Computed values

Within r2SCAN molecular dynamics, the recoil ejection of As from the surface of pristine (110) facet of GaAs (T = 0 K, cell area A = 1.35 nm², outward recoil ⊥ surface, outermost As bound to 3 substrate Ga atoms) (remark: not checked against measurements) is found to have an estimated final outward KE of ejected As following a recoil of 7.916 eV of 0.10 eV and an estimated final outward KE of ejected As following a recoil of 8.351 eV of 0.86 eV.